isolated Nb adatom at the A-type step (square microfacet) of Re(0001) / GGA-PBEsol (remark: the same calculation in r2SCAN+rVV10 missed its lab check on metal adatoms) / adsorption energy of the adatom attached to the step from the lower terrace, free-atom reference (negative = bound) -8.284 eV
isolated Co adatom at the A-type step (square microfacet) of Ag(111) / GGA-PBEsol (remark: the same calculation in r2SCAN+rVV10 missed its lab check on metal adatoms) / adsorption energy of the adatom attached to the step from the lower terrace, free-atom reference (negative = bound) -3.552 eV
a single W adatom at a close-packed step of Pt(100) / RPBE (remark: the same calculation in r2SCAN+rVV10 missed its lab check on metal adatoms; the adatom is metastable, as it's lower once it enters or rearranges the surface) / adsorption energy of the adatom attached to the step from the lower terrace, free-atom reference (negative = bound) -7.312 eV
single Ir adatom at a close-packed step of Al(100) / GGA-PBEsol (remark: the same calculation in r2SCAN+rVV10 missed its lab check on metal adatoms; the adatom is metastable, as it's lower once it enters or rearranges the surface) / adsorption energy of the adatom attached to the step from the lower terrace, free-atom reference (negative = bound) -9.152 eV
single Ir adatom at a close-packed step of Au(100) / r2SCAN+rVV10 (remark: this method missed its lab check on metal adatoms; the adatom is metastable, as it's lower once it enters or rearranges the surface; functionals disagree on its spin) / adsorption energy of the adatom attached to the step from the lower terrace, free-atom reference (negative = bound) -4.742 eV